amorphous phase of In-Ga-Zn-O with 4:2:3 cation stoichiometry, O atom (bonded to 1 In, 1 Ga and 2 Zn; 3.77 Å from the defect) at interstitial H (charge +1; as a hydroxyl; nearest metals Zn at 2.3 Å, Zn at 2.4 Å, In at 2.7 Å, In at 2.8 Å and Ga at 2.9 Å) / LAK on r²SCAN geometries (remark: such values missed their lab check; a learned potential made the glass; the structure isn't a minimum in HSE06; includes a lasting rearrangement of the glass) / ¹⁷O quadrupole coupling constant (C_Q): 5.12 MHz
a-InGaZnO4 (low density, 4.75 g/cc), O atom (bonded to 2 In and 1 Zn; 2.52 Å from the defect) at an O vacancy (charge 0; the missing O was bonded to 3 In; nearest metals In at 1.9 Å, In at 2.0 Å, In at 3.0 Å, Zn at 3.3 Å and In at 3.6 Å) / HSE06 on r²SCAN geometries (remark: such values missed their lab check; a learned potential made the glass) / ¹⁷O quadrupole coupling constant (C_Q): 5.61 MHz
a-InGaO (In:Ga = 1:5), O atom (bonded to 1 In and 2 Ga; 3.09 Å from the defect) at an O vacancy holding one H (charge +1; as H on metal; the missing O was bonded to 3 Ga; nearest metals Ga at 2.0 Å, Ga at 2.2 Å, Ga at 2.7 Å, Ga at 3.0 Å and Ga at 3.3 Å) / HSE06 on r²SCAN geometries (remark: such values missed their lab check; a learned potential made the glass; includes a lasting rearrangement of the glass) / ¹⁷O quadrupole coupling constant (C_Q): 4.02 MHz
a-GaZnO (Ga:Zn = 2:1), O atom (bonded to 3 Ga; 2.04 Å from the defect) at an O vacancy holding two H (charge +2; as one H on metal and a hydroxyl; the missing O was bonded to 3 Ga; nearest metals Ga at 1.6 Å, Ga at 2.0 Å, Ga at 2.3 Å, Zn at 3.1 Å and Ga at 3.2 Å) / LAK on r²SCAN geometries (remark: such values missed their lab check; a learned potential made the glass) / ¹⁷O quadrupole coupling constant (C_Q): 4.87 MHz
amorphous Ga2O3, O atom (bonded to 3 Ga; to 4 Ga without the defect; 1.92 Å from the defect) at an O vacancy (charge 0; the missing O was bonded to 3 Ga; nearest metals Ga at 1.2 Å, Ga at 1.9 Å, Ga at 2.5 Å, Ga at 3.3 Å and Ga at 3.4 Å) / r2SCAN (remark: such values missed their lab check; a learned potential made the glass; includes a lasting rearrangement of the glass) / ¹⁷O quadrupole coupling constant (C_Q): 5.36 MHz / EFG asymmetry parameter η: 0.47
amorphous phase of In-Ga-Zn-O with 4:1:1 cation stoichiometry, O atom (bonded to 2 In and 1 Ga; 2.40 Å from the defect) at an O vacancy holding two H (charge +2; as one H on metal and a hydroxyl; the missing O was bonded to 2 In, 1 Ga and 1 Zn; nearest metals In at 1.6 Å, Ga at 2.4 Å, In at 2.5 Å, Zn at 2.8 Å and In at 3.7 Å) / r2SCAN (remark: such values missed their lab check; a learned potential made the glass) / ¹⁷O quadrupole coupling constant (C_Q): 6.09 MHz / EFG asymmetry parameter η: 0.29
amorphous phase of In-Ga-Zn-O with 2:2:1 cation stoichiometry, O atom (bonded to 1 In, 1 Ga and 1 Zn at 1.88 to 2.07 Å), defect-free, quenched sample 3 / r²SCAN with semicore states (remark: such values missed their lab check; a learned potential made the glass) / ¹⁷O quadrupole coupling constant (C_Q): 5.68 MHz
amorphous phase of In-Ga-Zn-O with 2:1:2 cation stoichiometry, O atom (bonded to 2 In and 2 Zn at 1.95 to 2.26 Å), defect-free, quenched sample 1 / r²SCAN with semicore states (remark: such values missed their lab check; a learned potential made the glass) / ¹⁷O quadrupole coupling constant (C_Q): -1.59 MHz
amorphous-phase In2O3, O atom (bonded to 4 In; 3.63 Å from the defect) at interstitial H (charge -1; as a hydroxyl; nearest metals In at 2.7 Å, In at 2.9 Å, In at 2.9 Å, In at 3.0 Å and In at 3.2 Å) / HSE06 on r²SCAN geometries (remark: such values missed their lab check; a learned potential made the glass; the structure isn't a minimum in HSE06; it may ionize in a larger cell; metals trap two of the electrons, and in HSE06 such forms are almost never as stable as charge +1; includes a lasting rearrangement of the glass) / ¹⁷O quadrupole coupling constant (C_Q): -3.37 MHz
amorphous phase of In-Ga-Zn-O with 1:3:6 cation stoichiometry, O atom (bonded to 2 Ga and 2 Zn; 3.26 Å from the defect) at interstitial H (charge -1; as a hydroxyl; nearest metals Ga at 2.3 Å, Zn at 2.4 Å, Zn at 2.7 Å, Zn at 2.8 Å and In at 3.0 Å) / HSE06 on r²SCAN geometries (remark: such values missed their lab check; a learned potential made the glass; metals trap two of the electrons, and in HSE06 such forms are almost never as stable as charge +1) / ¹⁷O quadrupole coupling constant (C_Q): -2.74 MHz
amorphous phase of In-Ga-Zn-O with 2:1:1 cation stoichiometry, O atom (bonded to 1 In, 1 Ga and 1 Zn; to 2 In, 1 Ga and 1 Zn without the defect; 2.71 Å from the defect) at interstitial H (charge -1; as a hydroxyl; nearest metals In at 2.7 Å, In at 2.8 Å, In at 2.9 Å, Ga at 2.9 Å and Ga at 2.9 Å) / r2SCAN (remark: such values missed their lab check; a learned potential made the glass; metals trap two of the electrons, and in HSE06 such forms are almost never as stable as charge +1; includes a lasting rearrangement of the glass) / ¹⁷O quadrupole coupling constant (C_Q): -4.16 MHz / EFG asymmetry parameter η: 0.60
amorphous phase of In-Ga-Zn-O with 2:3:1 cation stoichiometry, O atom (bonded to 2 Ga and 2 Zn; 3.43 Å from the defect) at interstitial H (charge -1; as H on metal; nearest metals Ga at 1.6 Å, Zn at 1.7 Å, Ga at 2.5 Å, Ga at 3.0 Å and In at 3.0 Å) / r2SCAN (remark: such values missed their lab check; a learned potential made the glass; usually not the lowest form at this charge; includes a lasting rearrangement of the glass) / ¹⁷O quadrupole coupling constant (C_Q): -1.90 MHz / EFG asymmetry parameter η: 0.54
amorphous phase of In-Ga-Zn-O with 5:1:3 cation stoichiometry, O atom (bonded to 3 In and 1 Ga; to 2 In and 1 Ga without the defect; 2.68 Å from the defect) at an O vacancy (charge 0; the missing O was bonded to 2 In and 1 Zn; nearest metals In at 1.4 Å, In at 2.1 Å, Zn at 2.2 Å, In at 3.2 Å and Zn at 3.3 Å) / LAK on r²SCAN geometries (remark: such values missed their lab check; a learned potential made the glass) / ¹⁷O quadrupole coupling constant (C_Q): -3.13 MHz
amorphous phase of In-Ga-Zn-O with 1:1:4 cation stoichiometry, O atom (bonded to 1 In, 1 Ga and 2 Zn; 2.94 Å from the defect) at an O vacancy holding two H (charge 0; as two H on metals; the missing O was bonded to 1 Ga and 2 Zn; nearest metals Zn at 1.8 Å, Zn at 1.9 Å, Ga at 2.4 Å, Zn at 3.3 Å and Ga at 3.3 Å) / LAK on r²SCAN geometries (remark: such values missed their lab check; a learned potential made the glass) / ¹⁷O quadrupole coupling constant (C_Q): -3.44 MHz
amorphous phase of In-Ga-Zn-O with 1:1:2 cation stoichiometry, O atom (bonded to 2 In and 2 Zn; 3.15 Å from the defect) at an O vacancy holding one H (charge -1; as H on metal; the missing O was bonded to 2 In and 2 Zn; nearest metals Zn at 1.6 Å, In at 1.9 Å, Zn at 2.3 Å, In at 2.8 Å and Zn at 3.5 Å) / r2SCAN (remark: such values missed their lab check; a learned potential made the glass; metals trap two of the electrons, and in HSE06 such forms are almost never as stable as charge +1) / ¹⁷O quadrupole coupling constant (C_Q): 1.51 MHz / EFG asymmetry parameter η: 0.84
amorphous phase of In-Ga-Zn-O with 10:1:1 cation stoichiometry, O atom (bonded to 4 In; 3.35 Å from the defect) at an O vacancy holding one H (charge +1; as H on metal; the missing O was bonded to 3 In; nearest metals In at 2.1 Å, In at 2.2 Å, In at 2.3 Å, In at 3.5 Å and In at 3.8 Å) / LAK on r²SCAN geometries (remark: such values missed their lab check; a learned potential made the glass) / ¹⁷O quadrupole coupling constant (C_Q): 2.41 MHz
amorphous phase of In-Ga-Zn-O with 1:2:1 cation stoichiometry, O atom (bonded to 2 In and 2 Zn; 3.56 Å from the defect) at an O vacancy holding one H (charge +1; as H on metal; the missing O was bonded to 1 In, 1 Ga and 1 Zn; nearest metals Ga at 1.7 Å, Zn at 1.9 Å, In at 2.9 Å, Zn at 3.5 Å and Ga at 3.5 Å) / r2SCAN (remark: such values missed their lab check; a learned potential made the glass; includes a lasting rearrangement of the glass) / ¹⁷O quadrupole coupling constant (C_Q): 1.46 MHz / EFG asymmetry parameter η: 0.57
amorphous phase of In-Ga-Zn-O with 1:3:2 cation stoichiometry, O atom (bonded to 1 In and 2 Ga at 1.82 to 2.14 Å) (the higher in coupling of 2 such), defect-free, quenched sample 4 / HSE06 on r²SCAN geometries (remark: such values missed their lab check; a learned potential made the glass) / ¹⁷O quadrupole coupling constant (C_Q): 5.41 MHz
a-InZnO (In:Zn = 2:1), O atom (bonded to 3 In; 1.96 Å from the defect) at an O vacancy (charge +2; the missing O was bonded to 3 In; nearest metals In at 2.2 Å, In at 2.2 Å, In at 2.8 Å, In at 3.3 Å and In at 3.6 Å) / r2SCAN (remark: such values missed their lab check; a learned potential made the glass; includes a lasting rearrangement of the glass) / ¹⁷O quadrupole coupling constant (C_Q): 5.77 MHz / EFG asymmetry parameter η: 0.84
a-GaZnO (Ga:Zn = 5:1), O atom (bonded to 3 Ga at 1.85 to 1.89 Å), defect-free, quenched sample 1 / r²SCAN with semicore states (remark: such values missed their lab check; a learned potential made the glass) / ¹⁷O quadrupole coupling constant (C_Q): 5.43 MHz
amorphous phase of In-Ga-Zn-O with 5:1:6 cation stoichiometry, O atom (bonded to 1 Ga and 3 Zn at 1.83 to 2.15 Å), defect-free, quenched sample 3 / r²SCAN with semicore states (remark: such values missed their lab check; a learned potential made the glass) / ¹⁷O quadrupole coupling constant (C_Q): -2.57 MHz
a-InZnO (In:Zn = 1:2), O atom (bonded to 1 In and 3 Zn; 3.03 Å from the defect) at an O vacancy (charge +2; the missing O was bonded to 1 In and 3 Zn; nearest metals Zn at 2.0 Å, Zn at 2.2 Å, In at 2.4 Å, Zn at 2.7 Å and Zn at 3.3 Å) / LAK on r²SCAN geometries (remark: such values missed their lab check; a learned potential made the glass; includes a lasting rearrangement of the glass) / ¹⁷O quadrupole coupling constant (C_Q): 2.81 MHz
amorphous In-Ga oxide (In:Ga = 3:1), O atom (bonded to 4 In at 2.15 to 2.29 Å), defect-free, quenched sample 3 / r²SCAN with semicore states (remark: such values missed their lab check; a learned potential made the glass) / ¹⁷O quadrupole coupling constant (C_Q): 4.74 MHz
amorphous In-Ga-Zn oxide (In:Ga:Zn = 3:1:2), O atom (bonded to 1 In and 2 Zn; 3.43 Å from the defect) at an O vacancy (charge 0; the missing O was bonded to 1 In, 1 Ga and 2 Zn; nearest metals Ga at 1.7 Å, In at 1.9 Å, Zn at 2.4 Å, Zn at 2.9 Å and Zn at 2.9 Å) / LAK on r²SCAN geometries (remark: such values missed their lab check; a learned potential made the glass; includes a lasting rearrangement of the glass) / ¹⁷O quadrupole coupling constant (C_Q): 4.51 MHz